Computed values

Al1 Ta1 in P4/mmm, no. 123 (-1% uniaxial strain along [001]) was studied in PET-OMat-S (machine-learned potential), where its volume per atom equals 16.8 A^3/atom. Within MACE-MPA-0 (machine-learned potential), tantalum disilicide in P6/mmm, no. 191 is found to have a formation energy per atom of 0.03 eV/atom. Measurements on TaSi2 (P6222) find a formation enthalpy of -28 kcal/mol (298 K). ordered In0.5Ga0.5Se in P6_3mc, no. 186 was studied in PBE+D3(BJ), where its calculated direct gap E_g,dir equals 0.390 eV. Ga1 In4 N2 Sb3 in Imm2, no. 44 was studied in PET-MAD-S 1.6 (machine-learned potential), where its compression modulus equals 66 GPa.